DFT results

HSE06+D3(BJ) predicts that W3MoS5Se3 [P3m1] (under uniaxial strain of +0.8% in the [11-20] direction) (remark: without LO-TO splitting) has a highest optical phonon frequency at Γ of 495 1/cm. MACE-MPA-0 (machine-learned potential) gives Cd4Zn3S6Se [R3m] (remark: without LO-TO splitting) a highest optical phonon frequency at Γ of 307 1/cm. rVV10 predicts that Ti2S3 [R-3m] (remark: doubtful: it relaxed to a cell whose proportions differ from the given one's by over 8%; without LO-TO splitting) has a highest optical phonon frequency at Γ of 346 1/cm. PET-OMAD-S (machine-learned potential) gives Al5N2P3 [R3m] (under uniaxial strain of -0.8% in the [11-20] direction) (remark: without LO-TO splitting) a highest optical phonon frequency at Γ of 678 1/cm. DFT (PBEsol) predicts that Pd2InHf [P4/mmm] (remark: without LO-TO splitting) has a highest optical phonon frequency at Γ of 165 1/cm. DFT (PBEsol) gives Ba2CuNiGe6 [Amm2] (at 2 GPa) (remark: without LO-TO splitting) a highest optical phonon frequency at Γ of 228 1/cm. DFT (PBEsol) predicts that GaAl2PAs2 [I-4m2] (remark: without LO-TO splitting) has a highest optical phonon frequency at Γ of 413 1/cm. HSE06 hybrid DFT predicts that Sr2Mg3O5 [Immm] (under uniaxial strain of +1.6% in the [001] direction) (remark: without LO-TO splitting) has a highest optical phonon frequency at Γ of 589 1/cm. PET-MAD-S 1.6 (machine-learned potential) gives Fr2KInH2F4 [I4/mmm] (remark: without LO-TO splitting) a highest optical phonon frequency at Γ of 1605 1/cm. DFT-LDA predicts that AlBrI2 [P-1] (remark: without LO-TO splitting) has a highest optical phonon frequency at Γ of 430 1/cm. DFT (PBEsol) predicts that Ca2Ga4SO7 [R3m] (remark: without LO-TO splitting) has a highest optical phonon frequency at Γ of 667 1/cm. PET-OMat-S (machine-learned potential) predicts that InAlGa2Sb3As [Pm] (remark: without LO-TO splitting) has a highest optical phonon frequency at Γ of 302 1/cm. DFT (PBEsol) predicts that NaCu2AsTe4 [I-42m] (remark: without LO-TO splitting) has a highest optical phonon frequency at Γ of 202 1/cm. GFN1-xTB (tight binding) gives WZrS2Se2 [P3m1] (remark: doubtful: it relaxed to a cell whose proportions differ from the given one's by over 8%; without LO-TO splitting) a highest optical phonon frequency at Γ of 374 1/cm. DFT (PBEsol) gives Na2MnSnSTe3 [Cm] (remark: without LO-TO splitting) a highest optical phonon frequency at Γ of 308 1/cm. WC gives Cu2HfAs2 [P-3m1] (remark: without LO-TO splitting) a highest optical phonon frequency at Γ of 230 1/cm. MACE-MPA-0 (machine-learned potential) gives RuPdNi2Ge2 [P4mm] (remark: without LO-TO splitting) a highest optical phonon frequency at Γ of 257 1/cm. DFT (PBEsol) predicts that Ba3La [I4/mmm] (remark: without LO-TO splitting) has a highest optical phonon frequency at Γ of 89 1/cm. DFT (PBEsol) predicts that ZrTiSb [P4/nmm] (remark: without LO-TO splitting) has a highest optical phonon frequency at Γ of 309 1/cm. rev-vdW-DF2 predicts that CaPtLi2 [P4/mmm] (constrained to the CaPtAu2 lattice) (remark: without LO-TO splitting) has a highest optical phonon frequency at Γ of 416 1/cm. DFT (PBEsol) gives CuCdGaS3 [Cm] (+3% biaxial strain in (001), no Poisson relaxation) (remark: without LO-TO splitting) a highest optical phonon frequency at Γ of 343 1/cm. DFT (PBEsol) predicts that NaMoCl6 [R-3] (+2% uniaxial strain along [0001]) (remark: without LO-TO splitting) has a highest optical phonon frequency at Γ of 360 1/cm. r2SCAN meta-GGA predicts that AlBAsSb [Pmm2] (remark: without LO-TO splitting) has a highest optical phonon frequency at Γ of 566 1/cm. EAM (force field) gives Co4Pt [Immm] (remark: without LO-TO splitting) a highest optical phonon frequency at Γ of 291 1/cm.